Within r2SCAN, orthorhombic Ta3Ir5 (space group Cmmm) is found to have a lattice constant a of 7.727 Å, a lattice constant b of 8.063 Å and a lattice constant c of 3.965 Å.